Calculated properties

| compound | symmetry | theory | net magnetic moment [μB/atom] |
|---|---|---|---|
| monoclinic barium manganese chloride (BaMnCl5) | Cc | r2SCAN+U+rVV10 | 0.00 |
| monoclinic La-In-Al compound La3In2Al2 | C2/m | r2SCAN | 0.10 |
| CsPbPuCl6 | C2 | r2SCAN+U | 0.56 |
| orthorhombic La-Co-Al compound La5Co2Al3 | Cmcm | r2SCAN | 0.00 |
| rhombohedral rubidium cerium plutonium sulfide (Rb4CePu3S8) | R-3m | r2SCAN+rVV10 | 1.00 |
| Ag2RuO4 | Pnma | r2SCAN | 0.00 |
| tetragonal vanadium iron silicide (VFe6Si) | P4/mmm | r2SCAN | 1.50 |
| orthorhombic copper iron rhodium oxide (CuFeRhO4) | C2221 | r2SCAN+U | 0.57 |